DFT results

Calculations on columbite-type nickel niobate (absolute temperature 600 K) with r2SCAN+U yield a frequency at which the normalised accumulated lattice thermal conductivity reaches 50% of 70 1/cm and a frequency at which the normalised accumulated lattice thermal conductivity reaches 90% of 218 1/cm.